Simulation summary

CuMnTeSe (space group No. 160) by r²SCAN+rVV10 → orbital-resolved DOS at E_F for Cu 3d (eV⁻¹ per Cu atom) 0.40, orbital-resolved DOS at E_F for Mn 3d (eV⁻¹ per Mn atom) 0.18, orbital-resolved DOS at E_F for Te 5s (eV⁻¹ per Te atom) 0.010, orbital-resolved DOS at E_F for Te 5p (eV⁻¹ per Te atom) 0.88, orbital-resolved DOS at E_F for Se 4p (eV⁻¹ per Se atom) 0.26
VMoAs2 (space group No. 26) by r2SCAN → orbital-resolved DOS at E_F for V 3d (eV⁻¹ per V atom) 0.57, orbital-resolved DOS at E_F for Mo 4d (eV⁻¹ per Mo atom) 0.68, orbital-resolved DOS at E_F for As 4s (eV⁻¹ per As atom) 0.008, orbital-resolved DOS at E_F for As 4p (eV⁻¹ per As atom) 0.078
BaIr4In6 (space group No. 121) by r2SCAN → orbital-resolved DOS at E_F for Ba 5d (eV⁻¹ per Ba atom) 0.38, orbital-resolved DOS at E_F for Ir 5d (eV⁻¹ per Ir atom) 0.70, orbital-resolved DOS at E_F for In 5s (eV⁻¹ per In atom) 0.066, orbital-resolved DOS at E_F for In 5p (eV⁻¹ per In atom) 0.50
NbCrB2 (space group Amm2) by r2SCAN → orbital-resolved DOS at E_F for Nb 4d (eV⁻¹ per Nb atom) 0.59, orbital-resolved DOS at E_F for Cr 3d (eV⁻¹ per Cr atom) 1.19, orbital-resolved DOS at E_F for B 2p (eV⁻¹ per B atom) 0.099
Pd2TiSb (space group No. 123) by r2SCAN → orbital-resolved DOS at E_F for Pd 4d (eV⁻¹ per Pd atom) 0.23, orbital-resolved DOS at E_F for Ti 3d (eV⁻¹ per Ti atom) 1.16, orbital-resolved DOS at E_F for Sb 5s (eV⁻¹ per Sb atom) 0.003, orbital-resolved DOS at E_F for Sb 5p (eV⁻¹ per Sb atom) 0.12
Sc3Rh7P4 (space group No. 12) by r2SCAN → orbital-resolved DOS at E_F for Sc 3d (eV⁻¹ per Sc atom) 0.48, orbital-resolved DOS at E_F for Rh 4d (eV⁻¹ per Rh atom) 0.59, orbital-resolved DOS at E_F for P 3p (eV⁻¹ per P atom) 0.32
Ba4Au2In (space group Cmmm) by r2SCAN → orbital-resolved DOS at E_F for Ba 5d (eV⁻¹ per Ba atom) 0.94, orbital-resolved DOS at E_F for Au 5d (eV⁻¹ per Au atom) 0.050, orbital-resolved DOS at E_F for In 5s (eV⁻¹ per In atom) 0.031, orbital-resolved DOS at E_F for In 5p (eV⁻¹ per In atom) 1.09
CaY2ScCo (space group P4/mmm) by r2SCAN → orbital-resolved DOS at E_F for Ca 3d (eV⁻¹ per Ca atom) 0.64, orbital-resolved DOS at E_F for Y 4d (eV⁻¹ per Y atom) 0.99, orbital-resolved DOS at E_F for Sc 3d (eV⁻¹ per Sc atom) 1.15, orbital-resolved DOS at E_F for Co 3d (eV⁻¹ per Co atom) 0.35
Hf2AlSi (space group No. 38) by r2SCAN → orbital-resolved DOS at E_F for Hf 5d (eV⁻¹ per Hf atom) 0.77, orbital-resolved DOS at E_F for Al 3p (eV⁻¹ per Al atom) 0.14, orbital-resolved DOS at E_F for Si 3p (eV⁻¹ per Si atom) 0.074
Ba3Sr12La (space group No. 123) by r2SCAN → orbital-resolved DOS at E_F for Ba 5d (eV⁻¹ per Ba atom) 1.03, orbital-resolved DOS at E_F for Sr 4d (eV⁻¹ per Sr atom) 0.78, orbital-resolved DOS at E_F for La 5d (eV⁻¹ per La atom) 2.06, orbital-resolved DOS at E_F for La 4f (eV⁻¹ per La atom) 0.069
NiZnGa (space group No. 47) by r2SCAN → orbital-resolved DOS at E_F for Ni 3d (eV⁻¹ per Ni atom) 0.48, orbital-resolved DOS at E_F for Zn 3d (eV⁻¹ per Zn atom) 0.007, orbital-resolved DOS at E_F for Ga 4s (eV⁻¹ per Ga atom) 0.029, orbital-resolved DOS at E_F for Ga 4p (eV⁻¹ per Ga atom) 0.34
Co5Zn3 (space group No. 65) by r2SCAN → orbital-resolved DOS at E_F for Co 3d (eV⁻¹ per Co atom) 0.55, orbital-resolved DOS at E_F for Zn 3d (eV⁻¹ per Zn atom) 0.009